DFT results

Compound, Space group, System, Functional, Electronic DOS in a window of about ±0.2 eV centered on the Fermi energy [states/eV per atom]
WRu2Si, P4/mmm, "(110) surface, 6.0 Å film", MVS, 0.692
LaBi2Sb2, "Cmcm, #63", "(110) surface plane, 8.8 Å film", r²SCAN, 0.569
Pt4CuGa, "C2/m, #12", "(100) surface plane, 5.5 Å film", r²SCAN, 0.810
Ni2GeSi, "Pmc2_1, #26", "(010) surface plane, 11.3 Å film", LDA, 0.487